Simulation summary

[PBE0-D3(BJ)/SMD//B3LYP-D4] the aqueous cleavage of the Ta-N bond of TaO(OH)2-NHTaO(OH)2 (a cluster model of the oxidised surface of a nitride of Ta) by OH⁻, 3 further explicit waters, etchant at 1 mol/L, hydrolysis (remark: this method missed its lab check; the change with temperature is unreliable; the metal has fewer neighbors than in many solids, so may react far more easily than its film; the metal may hold too few waters; ωB97M-V's barriers on metals are below measured ones; forms with a further bridge, which can be much lower, were left out): log10 of the Eyring rate constant per bond (s⁻¹) at 80 °C and 1 M etchant = 7.3
[ωB97M-V/C-PCM//B3LYP-D4] cleavage of the Si–O bond by aqueous OH⁻ in the Si(OSiH3)F2-OSiH3 cluster model of SiO2, 6 further explicit waters, etchant at 1 mol/L, associative path (remark: this method missed its lab check; the change with temperature is unreliable): log10 of the Eyring rate constant per bond (s⁻¹) at 80 °C and 1 M etchant = 2.1
[DLPNO-CCSD(T)/CBS//B3LYP-D4 plus ωB97M-V/SMD solvation] HF attack on an In(OH)2(H2O)-PH2 cluster representing InP with In–P bond rupture in aqueous medium, 1 further explicit water, etchant at 1 mol/L, a path on which the metal first binds the new group (remark: this method missed its lab check; the change with temperature is unreliable; the metal has fewer neighbors than in many solids, so may react far more easily than its film; the metal may hold too few waters; ωB97M-V's barriers on metals are below measured ones): log10 of the Eyring rate constant per bond (s⁻¹) at 80 °C and 1 M etchant = -1.5
[LC-ωPBE-D3(BJ)/SMD//B3LYP-D4] the aqueous cleavage of the W-N bond of WO2(OH)-NHWO2OH (a cluster model of the oxidised surface of a nitride of W) by H2O2 (keeping its O-O bond), 3 further explicit waters, etchant at 1 mol/L, a path on which the metal first binds the new group (remark: this method missed its lab check; the change with temperature is unreliable; the metal has fewer neighbors than in many solids, so may react far more easily than its film; the metal may hold too few waters; ωB97M-V's barriers on metals are below measured ones; forms with a further bridge, which can be much lower, were left out): log10 of the Eyring rate constant per bond (s⁻¹) at 80 °C and 1 M etchant = 7.6
[PBE0-D3(BJ)/SMD//B3LYP-D4] the aqueous cleavage of the Ge-O bond of Ge(OH)3-OSiH3 (a cluster model of SiGe's oxide) by OH⁻, 2 further explicit waters, etchant at 1 mol/L, associative path (remark: this method missed its lab check; the change with temperature is unreliable): log10 of the Eyring rate constant per bond (s⁻¹) at 80 °C and 1 M etchant = 6.9
[LC-ωPBE-D3(BJ)/SMD//B3LYP-D4] Si–O bond cleavage in the low-k organosilicate cluster model Si(OSiH3)(CH3)2–OSiH3 by HF with HCl in aqueous solution, 3 further explicit waters, etchant at 1 mol/L, its parts already together, associative path (remark: this method missed its lab check; the change with temperature is unreliable): log10 k (Eyring, per bond, k in s⁻¹, 80 °C, 1 M preassociated etchant) = -0.7
[LC-ωPBE-D3(BJ)/SMD//B3LYP-D4] aqueous cleavage of the Si-O bond of Si(C(CH3)3)(CH3)2-OSiH3 (a cluster model of a silylated oxide or low-k film) by HF2⁻, 3 further explicit waters, etchant at 1 mol/L, direct path with no adduct (remark: this method missed its lab check; the change with temperature is unreliable): log10 of the Eyring rate constant per bond (s⁻¹) at 80 °C and 1 M etchant = -4.4
[LC-ωPBE-D3(BJ)/SMD//B3LYP-D4] Al-N hydrolysis step in acidic wet etching of AlN (modeled by the AlF2(H2O)-NHAl(OH)2(H2O) cluster) with aqueous H3O⁺, 3 further explicit waters, etchant at 1 mol/L, hydrolysis (remark: this method missed its lab check; the change with temperature is unreliable; the metal has fewer neighbors than in many solids, so may react far more easily than its film; the metal may hold too few waters; ωB97M-V's barriers on metals are below measured ones; forms with a further bridge, which can be much lower, were left out): log10 of the Eyring rate constant per bond (s⁻¹) at 80 °C and 1 M etchant = 3.4, log10 of the Eyring rate constant per bond (s⁻¹) at 160 °C and 1 M etchant = 5.1